Compound & Space group & Case & Theory & Remark & Result \\
\hline
removal of the N(CH3)2 ligand from adsorbed Mo(N(CH3)2) on Mo(111) to form Mo* + N(CH3)2* & - & - & RPBE//rev-vdW-DF2 & this method puts whole depositions too far uphill & reaction energy (each species adsorbed separately) 0.45 eV \\
diamond cubic Si & Fd-3m & B on Si's site next to Zn on Si's site, charge 0, spin 1/2, about Cs symmetry, nucleus: B with 3 Si at 2.04 Å, part of the defect, 4.29 Å from the atom with the most spin & hybrid DFT (HSE06) & the ground state is unsure; probably depends on the cell's size; in a test radical the isotropic part was over 25% off the all-electron value & isotropic ¹¹B hyperfine coupling a -0.09 MHz; axial ¹¹B hyperfine coupling b (A∥ = a + 2b) -0.78 MHz \\
hfac ligand decomposition on Rh(211) (hfac* → CF3C(O)CC(CF3)O* + H*) & - & hfac: hexafluoroacetylacetonate & rev-vdW-DF2 & - & C-H distance in the transition state (breaking bond) 1.49 Å; magnitude of the transition state's imaginary frequency (rigid slab) 789 cm-1; net Bader charge on the adsorbate in the transition state -0.75 e; zero-point correction to the forward barrier -0.16 eV \\
a-InGaZnO (In:Ga:Zn = 1:3:2) & - & O atom (bonded to 3 Ga; 2.74 Å from the defect) at an O vacancy holding one H (charge -1; as H on metal; the missing O was bonded to 1 In and 3 Ga; nearest metals Ga at 1.8 Å, Ga at 2.2 Å, In at 2.2 Å, Ga at 2.4 Å and Ga at 3.0 Å) & DFT (r2SCAN) & not checked against measurements; a learned potential made the glass; metals trap two of the electrons, and in HSE06 such forms are almost never as stable as charge +1; includes a lasting rearrangement of the glass; without the cell's charged background, about 0.2 eV higher per unit of positive charge; with the core hole its sign may differ & initial-state O 1s binding-energy shift (relative to its element's mean in the defect-free film) 0.53 eV; initial-state O 1s binding-energy shift (relative to the same atom without the defect) -0.27 eV \\
gaseous IrH(acac)(CH3)(CO)2 & - & acac: acetylacetonate & ωB97X-D3(BJ) & a species has a lower, rearranged form & dipole moment 2.68 D \\
gas-phase dissociation MoCl5(NMe3) → MoCl5 + NMe3 & - & - & r²SCAN-D4//ωB97X-D3(BJ) & not checked against measurements & bond dissociation energy at 0 K 0.84 eV \\
gas-phase EI fragmentation pathway GaI3 + e⁻ → GaI2 + I⁺ + 2e⁻ & - & - & B2GP-PLYP-D3(BJ)//ωB97X-D3(BJ) & not checked against measurements & thermochemical threshold energy at 0 K 13.08 eV \\
dissociative electron capture by gaseous SnOCl2 to give SnOCl + Cl⁻ & - & - & PBE0-D3(BJ)//ωB97X-D3(BJ) & not checked against measurements & thermochemical threshold energy at 0 K -0.78 eV \\
substitutional Co on Al sites at the Σ3 (112)[1-10] STGB in CsCl-structured RuAl & - & 2.29 solute atoms per nm² & DFT (PBEsol) & the functionals differ on the solute's moment & magnetic moment of the Co solute 0.94 μB \\
cubic boron monoarsenide & F-43m & boron vacancy, net spin 1 μB at charge -2 and 0 μB at charge -3 & DD-r²SCAN & - & transition level above valence band (-2/-3) 1.54 eV; transition level below conduction band (-2/-3) 0.34 eV \\
gaseous BH2(OH)⁺ & - & doublet, cation of: hydroxyborane & ωB97X-D3(BJ) & - & zero-point energy 0.752 eV; lowest harmonic wavenumber 283 cm-1; highest harmonic wavenumber 3788 cm-1 \\
Hf0.5Zr0.5O2 with the monoclinic P21/c structure, Ba acceptors on 6.25% of the cation sublattice, O-site vacancies (3.12%) providing charge compensation & - & clamped to the polar phase's (111) plane at +2% biaxial strain, in its own lowest orientation, one quasi-random Hf15Zr15Ba2O62 cell & r²SCAN+rVV10 & - & mean Bader charge of Ba 1.53 e; mean Bader charge of Hf 2.71 e; mean Bader charge of Zr 2.67 e; mean Bader charge of O -1.35 e \\